First-principles data

bare W(110), reaction Y(MeCp)3 → C18H20Y* + H* (by C-H scission; Y(MeCp)3 = tris(methylcyclopentadienyl)yttrium) at a full inhibitor layer of aniline (bound by aniline → C6H6N* + ½ H2; 2.7 per nm²), less one molecule per cell,, 1.48 nm² cell; optB88-vdW//r²SCAN+rVV10 (remark: not checked against measurements; an unconfirmed saddle); transition-state energy (relative to the separated reactants) -0.91 eV; activation barrier (from the adsorbed state) 0.49 eV; shift of the transition-state energy by the inhibitor (inhibited less uninhibited surface, each at its best site) 2.06 eV
amorphous HfO2 with 6.7 OH per nm², reaction O-H* + Hf(OiPr)4 → O-Hf(OiPr)3* + iPrOH (Hf(OiPr)4 = tetraisopropoxohafnium) at a full inhibitor layer of bis(dimethylamino)dimethylsilane (bound by SiMe2(NMe2)2 + H* → SiC4H12N* + C2H7N; 1.7 per nm²), 1.19 nm² cell; HSE06-D3(BJ)//r²SCAN+rVV10 (remark: not checked against measurements; a surface atom is drawn up, over an unknown barrier; one patch of a glass that a learned potential made; the top may be a constrained point on the way into the layer); transition-state energy (relative to the separated reactants) 0.25 eV; shift of the transition-state energy by the inhibitor (inhibited less uninhibited surface, each at its best site) 2.95 eV
bare Ru(0001), reaction Hf(MeCp)2Me2 → Hf(MeCp)2Me* + Me* (Hf(MeCp)2Me2 = dimethylbis(methylcyclopentadienyl)hafnium), 1.57 nm² cell; optB88-vdW//r²SCAN+rVV10 (remark: r2SCAN+rVV10 missed its lab check on barriers; a higher saddle may lie on the way; a lower path may exist); transition-state energy (relative to the separated reactants) -1.82 eV
a-SiO₂ with an OH site density of 4.1 sites/nm², reaction O-H* + MoO2Cl2 → O-MoO2Cl* + HCl at a full inhibitor layer of phenol (bound by phenol + OH* → C6H5O* + H2O; 4.1 per nm²), less one molecule per cell,, 1.45 nm² of surface per supercell; ωB97M-V//r²SCAN+rVV10 (remark: not checked against measurements; one patch of a glass that a learned potential made; the slab has a lower form); transition-state energy (relative to the separated reactants) 0.91 eV; activation barrier (from the adsorbed state) 1.50 eV; reaction energy (from the separated reactants to the adsorbed products) 0.65 eV; reaction energy (from the separated reactants to the separated products) 0.18 eV
pristine TiN(100), reaction Mo(CO)6 → Mo(CO)5* + CO* at a full inhibitor layer of 2,2,6,6-tetramethyl-3,5-heptanedione (enol) (bound by Hthd → C11H19O2* + ½ H2; 1.7 per nm²), 1.78 nm² of surface per supercell; rev-vdW-DF2//r²SCAN+rVV10 (remark: not checked against measurements; an unconfirmed saddle); transition-state energy (relative to the separated reactants) 0.64 eV; shift of the transition-state energy by the inhibitor (inhibited less uninhibited surface, each at its best site) 1.21 eV
clean copper (111) surface, reaction HfCp(NMe2)3 → C11H22HfN3* + H* (by C-H scission; HfCp(NMe2)3 = (cyclopentadienyl)tris(dimethylamido)hafnium) at a full inhibitor layer of isopropanol (bound by iPrOH → C3H7O* + ½ H2; 3.4 per nm²), 1.48 nm² of surface per supercell; r²SCAN+rVV10 (remark: not checked against measurements; the inhibitors move aside, over an unknown barrier); transition-state energy (relative to the separated reactants) 0.52 eV; activation barrier (from the adsorbed state) 1.18 eV; shift of the transition-state energy by the inhibitor (inhibited less uninhibited surface, each at its best site) 1.16 eV